Calculated properties

At the hybrid DFT (HSE06) level, olivine LiFeAsO4 (remark: not the ground state) shows a total magnetic moment per atom of 0.6 Bohr magnetons per atom. According to rev-vdW-DF2, a sheet of 1T-HfS2 [P-3m1] (2 layers) has an energy of cleavage of 0.4 J/m². At the DFT (LDA) level, a neutral Sc vacancy (site 3 of 3) in Sc5InN6 [P-3m1] (48-atom cell, from the pure elements) (remark: doubtful: it includes the strain energy of another functional's geometry) shows a defect formation enthalpy ΔH_f of 10.2 eV. At the DFT (PBEsol) level, ordered Ta0.5Nb0.5C [P-6m2, No. 187] shows an a-axis length of 3.681 Å and a unit-cell edge length c of 4.395 Å.